A surface Ir atom (bonded to 9 Ir, and to Cu of the adsorbate; level with the adsorbate-free surface's top heavy atom; one of 3 alike) beside the adsorbed product of the step Cu(acac)2 → Cu(acac)* + acac* on adsorbate-free Ir(111) (θ = 0.98 nm⁻²) was studied in PBEsol ΔSCF on r2SCAN+rVV10 geometries (remark: its lab check passed, but had no case like this; the product may have lower forms), where its core-level Ir 4f7/2 binding energy (from the Fermi level, calibrated to one measured line) equals 60.38 eV and its core-level Ir 4f7/2 binding-energy shift (relative to the substrate's own line) equals -0.43 eV.